First-principles data

Compound	Symmetry	System	Functional	Remark	Result
HfSnS<sub>2</sub>Se<sub>2</sub>	P3m1	Cl<sub>Se</sub> (site 2 of 4), on 1 of 16 sublattice sites	r2SCAN+D3(BJ)-ATM	-	energy of substitution -0.63 eV
CsFe<sub>2</sub>Sb<sub>2</sub>	I4/mmm	-	HISS	-	calculated energy band gap 0.00 eV
Rh2CuSi	Fm-3m	Zn substituting for Cu, 1 in 8	optB86b-vdW	-	electronic DOS in a window of about ±0.4 eV centered on the Fermi energy 0.380 states/eV per atom
CaMnF<sub>6</sub>	Fm-3m	(001) surface, 4.0 Å thick	DFT (r2SCAN)	-	conduction band minimum below the vacuum level 5.89 eV
NaLa<sub>2</sub>FeO<sub>6</sub>	R-3	neutral Fe<sub>La</sub>, 30-atom supercell	hybrid DFT (HSE06)	-	calculated widest band gap in the vicinity of the Fermi level 2.654 eV; calculated HOMO-LUMO gap 2.654 eV; total spin moment m<sub>s</sub> of the cell 14 μB; largest local spin magnetic moment μ<sub>spin</sub> 4.129 μB
Ta<sub>8</sub>Au	I4/mmm	-	EAM (force field)	-	C<sub>44</sub> 75.63 GPa; polycrystalline Poisson's ratio ν (Hill average) 0.345; longitudinal wave velocity of the polycrystalline aggregate 3.936 km s⁻¹; polycrystalline transverse sound velocity 1.912 km s⁻¹; Debye temperature (elastic) 243.2 K
Hf<sub>5</sub>S<sub>6</sub>Se<sub>2</sub>Te<sub>2</sub>	Cm	neutral V<sub>S</sub> (site 3 of 6), 30-atom supercell	HSE06+D3(BJ)	-	calculated widest band gap in the vicinity of the Fermi level 0.664 eV; calculated HOMO-LUMO gap 0.000 eV
CuF<sub>3</sub>	C2/m	-	PBEsol+DMFT	-	calculated energy band gap 4.39 eV
LaBiO<sub>3</sub>	Pnma	-	DFT-PBEsol	-	bulk modulus K 94 GPa
In2Ga2P3As	P3m1	(11-20) surface, 10.1 Å film	HISS	-	calculated smallest valence-to-conduction band gap at the same k-point 2.238 eV
Ge<sub>8</sub>Si<sub>5</sub>C<sub>3</sub>	Cm	P<sub>Si</sub> (site 1 of 5), on 1 of 15 sublattice sites	DFT-PBEsol	-	energy of substitution 0.01 eV
Ta<sub>2</sub>WN<sub>3</sub>	P-6m2	-	hybrid DFT (HSE06)	-	calculated energy band gap 0.00 eV
Co<sub>12</sub>NiPd<sub>3</sub>	P-6m2	-	DFT-PBEsol	-	magnetic moment per atom 1.34 μB/atom
Sc<sub>2</sub>HfGa	P4/mmm	-	DFT-PBEsol	-	ΔE<sub>f</sub> -0.32 eV atom⁻¹
HgAsP	R3m	(11-20) surface, 5.2 Å thick	DFT (r2SCAN)	-	surface formation energy 0.31 J/m²
Au<sub>3</sub>GaAl<sub>2</sub>	P2<sub>1</sub>/m	neutral Ga<sub>Al</sub> (8-fold site), 24-atom supercell	DFT-PBEsol	-	electronic DOS in a window of about ±0.4 eV centered on the Fermi energy 0.267 states/eV per atom
VMo	Fd-3m	neutral Va<sub>V</sub>, 32-atom supercell	DFT (r2SCAN)	-	mean outward relaxation of the nearest neighbours around the defect -0.032 angstrom; maximum atomic displacement in the host lattice 0.038 angstrom
K<sub>4</sub>MgCdSn<sub>2</sub>	P-6m2	Ba<sub>K</sub> (next to 4 K, 3 Mg and 4 Sn), on 1 of 16 sublattice sites	DFT (r2SCAN)	-	unit-cell edge length a 5.272 angstrom; c 12.03 angstrom; avg. dopant–NN distance (11 neighbors) 3.738 angstrom; change in cell volume per atom 0.076 %
LaYAu<sub>4</sub>	P4/mmm	-	DFT (r2SCAN)	-	volume 22.4 Å³ per atom
HfTiZr<sub>2</sub>Se<sub>2</sub>Te<sub>6</sub>	P1	-	DFT (r2SCAN)	doubtful: it includes the strain energy of another functional's geometry	ΔE<sub>f</sub> -1.10 eV atom⁻¹
AuCu<sub>3</sub>Zn<sub>4</sub>	P4/mmm	Sn<sub>Zn</sub>, on 1 of 16 sublattice sites	DFT (r2SCAN)	-	electronic DOS in a window of about ±0.4 eV centered on the Fermi energy 0.234 states/eV per atom
Ti4C3Ge	P63/mmc	In substituting for Ge, 25% In	DFT (LDA)	-	electronic DOS in a window of about ±0.4 eV centered on the Fermi energy 0.291 states/eV per atom
Fe2CoPdNi2	-	(100) film, about 11 Å thick (on the ordered crystal's own axes)	HSE12s	-	magnetic moment per atom 1.84 μB/atom
LaRhPdP2	P4/nmm	(100) surface, 4.2 Å film	TM	-	E<sub>vac</sub> − E<sub>F</sub> 3.90 eV
CaRuBN	P4/nmm	(100) surface, 7.1 Å thick	HSEsol	-	electronic DOS in a window of about ±0.2 eV centered on the Fermi energy 0.319 states/eV per atom
Rb2YScS4	P-3m1	(11-20) surface, 7.8 Å film	r2SCAN+D3(BJ)-ATM	-	conduction band minimum below the vacuum level 2.13 eV
Sn2TiO4	P42/mbc	Ta substituting for Ti, 1 in 4	DFT (r2SCAN)	-	largest local spin magnetic moment μ<sub>spin</sub> 0.472 μB
SrAu<sub>3</sub>Si<sub>2</sub>	C2/m	-	DFT (r2SCAN)	-	shortest nearest-neighbor distance 2.385 angstrom
Hf<sub>3</sub>O	P6<sub>3</sub>22	(11-20) surface, 8.3 Å thick	hybrid DFT (HSE06)	-	electronic DOS in a window of about ±0.2 eV centered on the Fermi energy 0.638 states/eV per atom
Ti<sub>3</sub>V<sub>2</sub>Al	Cmmm	-	DFT (LDA)	-	electronic DOS in a window of about ±0.4 eV centered on the Fermi energy 1.568 states/eV per atom
CaLa<sub>2</sub>ZrO<sub>6</sub>	P2<sub>1</sub>/c	F<sub>O</sub> (site 3 of 3), on 1 of 24 sublattice sites	DFT (r2SCAN)	-	total spin moment m<sub>s</sub> of the cell 1 μB; largest local spin magnetic moment μ<sub>spin</sub> 0.282 μB
CaY3In8	R3m	-	DFT (r2SCAN)	-	unit-cell edge length a 6.010 angstrom; c 29.30 angstrom; ρ 6.658 g/cm^3; average nearest-neighbour interatomic distance 3.157 angstrom; average distance from Y to its 16 nearest neighbors 3.554 angstrom